DFT results

Crystal	Functional	Remark	Single-path hopping rate in the second most favorable direction at 25 °C [s⁻¹]	Single-path hopping rate in the second most favorable direction at 100 °C [s⁻¹]	Single-path hopping rate in the second most favorable direction at 250 °C [s⁻¹]	Single-path hopping rate in the second most favorable direction at 400 °C [s⁻¹]
Mg adatom on bare InAs(110)	transition-state theory on HSE06//r2SCAN+rVV10 with r2SCAN+rVV10's prefactor	the same calculation in r2SCAN+rVV10 missed its lab check on barriers; the adatom is metastable, as it's lower once it enters or rearranges the surface	3.3e-06	0.017	280	61000